Computed values

BaTbCuO₅B (P4bm, No. 100), temperature: 300, mass of: Ba, mass: 40.0 by Boltzmann equation in r2SCAN+U, with Ba's mass set to 40 => mean fractional linewidth ⟨Γ/ω⟩ at T = 300 K from the phonon BTE (r2SCAN+U, one element assigned a different mass) 3.15 %, relative coherence contribution to the lattice thermal conductivity at 300 K (BTE, r2SCAN+U, mass of one element modified) 14.23 %, proportion of heat-carrying phonon scattering caused by 4-phonon interactions at 300 K (Peierls-Boltzmann equation, r2SCAN with a Hubbard U correction, one element assigned a different mass) 8.9 %, mean free path Λ_50 at which the normalised cumulative κ_lat reaches 0.5 (r²SCAN+U BTE, one element's mass modified, T = 300 K) 13.9 nm
vanadium monoxide (VO) (Pmmn, No. 59), temperature: 300, mass of: O, mass: 51.0 by Boltzmann equation in r2SCAN+U, with O's mass set to 51 => mean fractional linewidth ⟨Γ/ω⟩ at T = 300 K from the phonon BTE (r2SCAN+U, one element assigned a different mass) 0.36 %, relative coherence contribution to the lattice thermal conductivity at 300 K (BTE, r2SCAN+U, mass of one element modified) 0.23 %, proportion of heat-carrying phonon scattering caused by 4-phonon interactions at 300 K (Peierls-Boltzmann equation, r2SCAN with a Hubbard U correction, one element assigned a different mass) 15.2 %, mean free path Λ_50 at which the normalised cumulative κ_lat reaches 0.5 (r²SCAN+U BTE, one element's mass modified, T = 300 K) 39.8 nm